Calculated properties

Calculations on Sc on Hf's site in 1T-HfS2 (P-3m1) (with the pure elements as reservoirs) with r2SCAN+rVV10 with HSE06 band edges (remark: not checked against measurements) yield a defect formation energy with E_F halfway between the VBM and CBM of 0.01 eV and a favored charge state for the Fermi level at the gap center of -1 e.
With rev-vdW-DF2 with HSE06 band edges, we obtain for a tin-on-aluminum substitution in corundum (aluminum(III) oxide) (using elemental reference phases for the atomic chemical potentials) (remark: not checked against measurements) a defect formation energy with E_F halfway between the VBM and CBM of 5.99 eV and a favored charge state for the Fermi level at the gap center of 1 e.